Simulation summary

r²SCAN predicts that N on O's site next to S on O's site in beta-Ga2O3 [C2/m] (charge +1, on the O site with 3 Ga at 1.84 to 1.94 Å) has a 2-atom average of the Ga net atomic charge (Bader) at 2.3 Å from the defect center of 1.85 e, a Bader atomic charge at a single Ga site (distance to defect centre: 2.5 Å) of 1.95 e, a 2-atom average of the Ga net atomic charge (Bader) at 2.6 Å from the defect center of 1.80 e, a 4-atom average of the O net atomic charge (Bader) at 2.7 Å from the defect center of -1.30 e, a Bader atomic charge at a single Ga site (distance to defect centre: 2.7 Å) of 1.90 e and a 2-atom average of the O net atomic charge (Bader) at 3.3 Å from the defect center of -1.29 e.